Simulation summary

Compound  Case  Functional  Remark  Result
MoOCl4* dissociation to MoCl4* + O* on H/Mo(110) with 5.3 H atoms/nm²  lateral cell area: 1.12 nm²  harmonic transition-state theory on optB88-vdW//rev-vdW-DF2  the same calculation in rev-vdW-DF2 missed its lab check on clean surfaces' barriers; an adsorbed state may be short-lived; it may split as it lands; the saddle has no imaginary mode on a rigid slab; may be too fast, as any rise to the separated fragments isn't counted  log10 of the forward rate constant in s⁻¹ (200 °C) 12.5; log10 of the forward rate constant in s⁻¹ (300 °C) 12.5; log10 of the forward rate constant in s⁻¹ (400 °C) 12.5
acac* + CH3CH2OH* → Hacac* + CH3CH2O* on Ru(0001)  Hacac: acetylacetone (enol), acac: acetylacetonate  harmonic transition-state theory on r²SCAN+rVV10//rev-vdW-DF2  the same calculation in rev-vdW-DF2 missed its lab check on barriers  log10 of the forward rate constant in s⁻¹ (200 °C, per site at unit coverages) 12.2; log10 of the forward rate constant in s⁻¹ (300 °C, per site at unit coverages) 12.3; log10 of the forward rate constant in s⁻¹ (400 °C, per site at unit coverages) 12.3; log10 of the backward rate constant in s⁻¹ (300 °C, per site at unit coverages) 11.3